Computed values

## W$_5$Mo$_4$ (space group #12)
r²SCAN results
cell parameter a: 9.994 Å
b: 3.159 Å
c lattice constant: 9.487 Å
calculated density: 15.23 g cm⁻³
mean nearest-neighbour distance: 2.735 Å
lattice parameter β (conventional cell): 108.5 degrees

## In$_3$Al$_2$GaSb$_6$ (space group #157), (0001) in-plane biaxial strain of +0.75%
r²SCAN results
cell parameter a: 7.815 Å
c lattice constant: 7.374 Å
calculated density: 5.103 g cm⁻³
mean nearest-neighbour distance: 2.719 Å
distance from aluminum to the closest atom in its first coordination shell: 2.679 Å
longest Al bond length in the first coordination shell: 2.737 Å

## MgYPdAg (space group #216)
r²SCAN results
cell parameter a: 6.842 Å
calculated density: 6.793 g cm⁻³
mean nearest-neighbour distance: 2.962 Å

## Na2PbCdCl6 (space group R3)
r²SCAN results
cell parameter a: 6.991 Å
c lattice constant: 18.86 Å
calculated density: 3.610 g cm⁻³
mean nearest-neighbour distance: 2.691 Å
distance from sodium to the closest atom in its first coordination shell: 2.735 Å
longest Na bond length in the first coordination shell: 2.871 Å